{"formula": "amorphous indium gallium zinc oxide with an atomic ratio of In:Ga:Zn = 10:1:1", "case": "In atom (bonded to 6 O; 3.80 Å from the defect) at interstitial H (charge -1; as H on metal; nearest metals In at 1.8 Å, In at 1.9 Å, Ga at 3.1 Å, Ga at 3.3 Å and In at 3.3 Å)", "xc": "r2SCAN", "remark": "not checked against measurements; a learned potential made the glass; usually not the lowest form at this charge; includes a lasting rearrangement of the glass; without the cell's charged background, about 0.2 eV higher per unit of positive charge; with the core hole its sign may differ", "In 1s binding energy shift in the initial-state approximation, relative to the In mean in the pristine film [eV]": 0.21, "initial-state In 1s core-level binding energy shift relative to the same atom in the defect-free structure [eV]": 0.17}
{"formula": "amorphous InGaZnO4 of low density (4.75 g/cm³)", "case": "In atom (bonded to 5 O; to 6 O without the defect; 2.61 Å from the defect) at an O vacancy holding one H (charge -1; as H on metal; the missing O was bonded to 2 In, 1 Ga and 1 Zn; nearest metals Zn at 2.1 Å, Ga at 2.2 Å, In at 2.6 Å, Ga at 3.2 Å and In at 3.2 Å)", "xc": "r2SCAN", "remark": "not checked against measurements; a learned potential made the glass; it may ionize in a larger cell; metals trap two of the electrons, and in HSE06 such forms are almost never as stable as charge +1; includes a lasting rearrangement of the glass; without the cell's charged background, about 0.2 eV higher per unit of positive charge; with the core hole its sign may differ", "In 1s binding energy shift in the initial-state approximation, relative to the In mean in the pristine film [eV]": 0.01, "initial-state In 1s core-level binding energy shift relative to the same atom in the defect-free structure [eV]": 0.22}
{"formula": "amorphous indium gallium zinc oxide with an atomic ratio of In:Ga:Zn = 4:1:1", "case": "In atom (bonded to 5 O and 1 H; to 6 O without the defect; 1.97 Å from the defect) at an O vacancy holding one H (charge -1; as H on metal; the missing O was bonded to 4 In; nearest metals Ga at 1.7 Å, In at 1.7 Å, In at 1.8 Å, In at 3.2 Å and Zn at 3.6 Å)", "xc": "r2SCAN", "remark": "not checked against measurements; a learned potential made the glass; it may ionize in a larger cell; metals trap two of the electrons, and in HSE06 such forms are almost never as stable as charge +1; without the cell's charged background, about 0.2 eV higher per unit of positive charge; with the core hole its sign may differ", "In 1s binding energy shift in the initial-state approximation, relative to the In mean in the pristine film [eV]": 0.21, "initial-state In 1s core-level binding energy shift relative to the same atom in the defect-free structure [eV]": 0.07}
{"formula": "amorphous indium gallium zinc oxide with an atomic ratio of In:Ga:Zn = 1:4:1", "case": "In atom (neighbours O at 2.08, 2.13, 2.15, 2.21, 2.21 and 2.25 Å; nearest metal Ga at 2.82 Å), defect-free, quenched sample 2", "xc": "r2SCAN", "remark": "not checked against measurements; a learned potential made the glass", "In 1s binding energy shift in the initial-state approximation, relative to the In mean in the pristine film [eV]": -0.31}